DFT results

Task: estimate the r²SCAN on r²SCAN+rVV10 geometries result for a free-standing (011) slab of polar orthorhombic (Pca21) Hf0.5Zr0.5O2 with 8 cation layers (polar axis c, Hf and Zr in alternate planes, with 5 H2O taken up on each face per 37 Å² cell) (remark: the same calculation in r2SCAN+rVV10 missed its lab check; includes the effect of the field from its faces' net charge; the bare film is only metastable).
Answer: reaction energy per H2O taken up by the bare film (negative if exothermic) -1.115 eV